First-principles data

| Crystal | Symmetry | Theory | V/N [Å^3/atom] |
|---|---|---|---|
| ZnBi2Te4 | R-3m | rev-vdW-DF2 | 31.4 |
| Re3N | P-6m2 | GGA-PBEsol | 12.1 |
| orthorhombic titanium tin oxide Ti$_{2}$SnO$_{6}$ | C222 | SevenNet-l3i5 (machine-learned potential) | 21.6 |
| trigonal NiAuSn$_{2}$ intermetallic | P$\bar{3}$m1 | PET-OMat-S (machine-learned potential) | 20.2 |